DFT results

Compound  Symmetry  System  Functional  Remark  Electron work function [eV]  experiment
IrNiPd2Si2(11-20) slab  P3m1, #156  thickness t = 4.0 Å  DFT-PBE  -  4.8  -
B33 NiZr(010) slab  -  thickness t = 4.9 Å  DFT-PBEsol  -  3.5  -
FeCoNi  I4mm  (100) surface, 3.7 Å film  DFT (r2SCAN)  -  4.1  -
Ga2In2K(100) slab  I4/mmm, #139  thickness t = 9.2 Å  DFT (r2SCAN)  -  3.6  -
B2CTe  R3m, #160  two-dimensional crystal, 1 ML  DFT (LDA)  doubtful  4.3  -
hexagonal rhenium diboride(10-10) slab  -  thickness t = 5.0 Å  DFT-PBE  -  4.6  -
ordered W0.4Mo0.6(100) slab  C2/m, #12  thickness t = 12.8 Å  DFT-PBEsol  -  4.2  -
Heusler AlAu2Mn(110) slab  -  thickness t = 9.0 Å  DFT-PBE  -  4.6  -
CrMoCN  P3m1  (11-20) surface, 8.4 Å film  DFT-PBE  doubtful  4.2  -
TiTaN2  P-3m1  (10-10) surface, 10.2 Å film  DFT-PBE  -  4.1  -
ordered NiGe0.5Si0.5(010) slab  Pmc2_1, #26  thickness t = 16.9 Å  DFT (r2SCAN)  -  4.4  -
ordered PdGe0.5Si0.5(100) slab  Pmn2_1, #31  thickness t = 3.5 Å  DFT-PBEsol  -  4.7  -
Mo2SnTe8W  Pm, #6  two-dimensional crystal, number of layers: 2  PBE+D3(BJ)  doubtful  4.5  -
S4TaW  Cm, #8  two-dimensional crystal, number of layers: 2  r2SCAN+rVV10  -  6.0  -
B4Fe2Mo(001) slab  Immm, #71  thickness t = 18.8 Å  DFT (LDA)  -  4.8  -
AuAg  R-3m  (11-20) surface, 7.2 Å film  vdW-DF  -  4.6  -
O3-type NaCrS2  R-3m  (11-20) surface, 5.3 Å film  BLYP  -  3.4  -
AuInSe2  R3m, #160  two-dimensional crystal, number of layers: 2  PBE+D3(BJ)  doubtful  4.5  -
Zr (zirconium)  Fm-3m, #225  (001) face, thickness t = 9.1 Å  DFT (LDA)  -  4.1  Zr (P63/mmc): work function 4.1 eV (thermionic emission)
SiAl2  P-3m1  (10-10) surface, 7.4 Å film  DFT-PBE  -  4.1  -
AgAlCo(100) slab  I4mm, #107  thickness t = 5.8 Å  RPBE  -  4.0  -
ordered Hf0.5Ti1.5N(010) slab  Amm2, #38  thickness t = 3.5 Å  DFT-PBEsol  -  3.8  -
ordered Ta0.5Nb0.5C(11-20) slab  P-6m2, #187  thickness t = 5.5 Å  DFT-PBE  -  3.9  -
PVZr(001) slab  Pnma, #62  thickness t = 7.8 Å  DFT-PBEsol  -  3.9  -